When the gas-phase ion-pair formation e⁻ + BMe2(NMe2) → BMe2⁺ + NMe2⁻ + e⁻ is calculated with PBE0-D3(BJ)//ωB97X-D3(BJ) (remark: not checked against measurements), the thermochemical threshold energy at 0 K is 10.76 eV.
We ran DD-r2SCAN on Ir at an interstitial site (Ir$_{\mathrm{i}}$) in β-trisilicon tetranitride (P6$_{3}$/m, hexagonal) (total spin moment of 1 μB in the -2 charge state and 0 μB in the -3 charge state, with a metastable structure in the -2 charge state) (remark: one charge is never the lowest (negative U); such barriers missed their lab check, and real ones can be far lower) and found that its classical capture barrier from the configuration-coordinate curves (electron capture at charge -2) is 0.31 eV, its Marcus capture barrier (electron capture at charge -2) is 0.29 eV and its Marcus capture barrier (hole capture at charge -3) is 2.11 eV.
When an O atom (bonded to 2 Ga and 1 Zn; 2.68 Å from the defect) at an O vacancy (charge +2; the missing O was bonded to 2 Ga and 1 Zn; nearest metals Ga at 1.6 Å, Zn at 1.9 Å, Zn at 2.5 Å, Ga at 2.8 Å and Zn at 3.1 Å) in amorphous InGaZnO$_{4}$ is calculated with LAK on r2SCAN geometries (remark: such values missed their lab check; a learned potential made the glass; includes a lasting rearrangement of the glass), the quadrupole coupling C_Q of ¹⁷O is 4.32 MHz.
When tetragonal (P42/nmc) ZrO$_{2}$:Gd with Gd at a cation-site fraction of 6.25% and compensating V_O at an O-site fraction of 1.56% (polar-phase (001) in-plane lattice, ε$_{∥}$ = +1%, this phase in its lowest-energy epitaxial orientation, single quasirandom Zr$_{30}$Gd$_{2}$O$_{63}$ supercell) is calculated with PBEsol (remark: the same calculation in r2SCAN+rVV10 missed its lab check; the tetragonal cell has distorted in this method), the energy relative to the polar Pca21 film is -1.8 meV per formula unit.
We ran r2SCAN on O_i in a-Ga-Zn-O (Ga:Zn = 1:2) (charge 0, as a peroxide ion, with O bonded to Ga at 1.89 Å, Zn at 1.98 Å, and O bonded to Zn at 1.96 Å, Zn at 1.98 Å) (remark: a learned potential made the glass) and found that its O-O bond length is 1.498 Å, its highest harmonic wavenumber of the defect's atoms, with the host held is 842 cm-1 and its mean Bader charge of that O is -0.71 e.
We ran HSE06 on r2SCAN+rVV10 geometries on polar orthorhombic (Pca21) HfO$_{2}$ with Te on 12.5% of the cation sites (stress-free boundary conditions, one quasirandom Hf$_{28}$Te$_{4}$O$_{64}$ simulation cell, whole-cell polarization switching that swaps polar and spacer layers) and found that its calculated band gap (at the transition state) is 4.45 eV.
When a neutral N monovacancy (V$_{\mathrm{N}}$) in tetragonal dititanium nitride (P4$_{2}$/mnm, tetragonal) (Δμ_N = 0 relative to the pure element) is calculated with RPBE on rescaled r2SCAN geometries (remark: not checked against measurements), the formation energy is 3.74 eV.
When the gas-phase dissociative ionization e⁻ + Ta(NtBu)Cl → Ta(NtBu) + Cl⁺ + 2 e⁻ is calculated with r2SCAN-D4//ωB97X-D3(BJ) (remark: not checked against measurements), the thermochemical threshold energy at 0 K is 17.85 eV.